{"formula": "MoCrTi4N6", "sg": "C2/m, no. 12", "case": "+3.6% [100] uniaxial strain, lateral dimensions fixed", "xc": "PBEsol", "magnetic moment [μB per atom]": 0.20}
{"formula": "ordered Cu3Sn0.5Si0.5", "sg": "Pmm2, no. 25", "case": "uniaxial strain ∥ [010]: -1.2%", "xc": "PET-OMAD-S (machine-learned potential)", "volume [Å³ per atom]": 12.6}